DFT results

| crystal | case | theory | remark | initial-state O 1s binding-energy shift (relative to its element's mean in the defect-free film) [eV] | initial-state O 1s binding-energy shift (relative to the same atom without the defect) [eV] |
|---|---|---|---|---|---|
| amorphous InGaZnO4 | O atom (bonded to 1 In, 1 Ga and 1 Zn; 2.84 Å from the defect) at an O vacancy with one H 3.5 Å away (charge -1; as H on metal; the missing O was bonded to 3 In and 1 Zn; the metals nearest to the vacant site are Zn at 1.5 Å, Zn at 1.7 Å, Zn at 1.8 Å, Zn at 2.4 Å and Zn at 3.2 Å) | r²SCAN | not checked against measurements; a learned potential made the glass; metals trap two of the electrons, and in HSE06 such forms are almost never as stable as charge +1; includes a lasting rearrangement of the glass; without the cell's charged background, about 0.2 eV higher per unit of positive charge; with the core hole its sign may differ | -0.47 | -0.09 |